{"compound": "Mg4IrRh3", "space_group": "#166", "system": "Al atom occupying a Mg lattice site (AlMg) (next to 3 Ir and 5 Rh), 1/16 substitution", "method": "HSE06 hybrid DFT", "ΔE_sub [eV]": -1.90}
{"compound": "Cr2Ir", "space_group": "#227", "system": "Cu atom occupying a Cr lattice site (CuCr), 1/16 substitution", "method": "DFT (PBEsol)", "ΔE_sub [eV]": 1.11}
{"compound": "Sc2MnGe2", "space_group": "#127", "system": "Mo atom occupying a Mn lattice site (MoMn), 1/6 substitution", "method": "HSE06 hybrid DFT", "remark": "not the ground state", "ΔE_sub [eV]": 0.44}
{"compound": "Zr3Ag3S8", "space_group": "#166", "system": "Sn atom occupying a Zr lattice site (SnZr), 1/6 substitution", "method": "HSE06 hybrid DFT", "remark": "doubtful: it includes the strain energy of another functional's geometry", "ΔE_sub [eV]": 4.00}
{"compound": "VSi2", "space_group": "I4/mmm", "system": "Pb substituting for Si, 1 in 18", "method": "vdW-DF3-opt2", "remark": "doubtful: it includes the strain energy of another functional's geometry", "ΔE_sub [eV]": 3.38}
{"compound": "NbPt6In", "space_group": "#123", "system": "Sc atom occupying a Nb lattice site (ScNb), 1/4 substitution", "method": "r²SCAN+SOC", "remark": "doubtful: it includes the strain energy of another functional's geometry", "ΔE_sub [eV]": -1.75}
{"compound": "TiS2", "space_group": "I41/amd", "system": "Sn substituting for Ti, 1 in 8", "method": "MACE-MPA-0 (machine-learned potential)", "ΔE_sub [eV]": 2.84}
{"compound": "ordered ZnSnAs1.5Sb0.5", "space_group": "#5", "system": "Hg atom occupying a Zn lattice site (HgZn), 1/8 substitution", "method": "N12", "remark": "doubtful: it includes the strain energy of another functional's geometry", "ΔE_sub [eV]": 0.62}
{"compound": "Pt2CuAl", "space_group": "P4/mmm", "system": "Na substituting for Al, 1 in 8", "method": "r2SCAN meta-GGA", "ΔE_sub [eV]": 2.33}
{"compound": "PdAu7", "space_group": "#225", "system": "Pt atom occupying a Pd lattice site (PtPd), 1/4 substitution", "method": "DFT-LDA", "remark": "doubtful: it includes the strain energy of another functional's geometry", "ΔE_sub [eV]": 0.39}
{"compound": "CaZn11", "space_group": "#141", "system": "Hg atom occupying a Zn lattice site (HgZn) (site 3 of 3), 1/22 substitution", "method": "BEEF-vdW", "remark": "doubtful: it includes the strain energy of another functional's geometry", "ΔE_sub [eV]": 0.69}
{"compound": "MgRuIn2", "space_group": "#63", "system": "Os atom occupying a Ru lattice site (OsRu), 1/6 substitution", "method": "DFT (PBEsol)", "ΔE_sub [eV]": 0.79}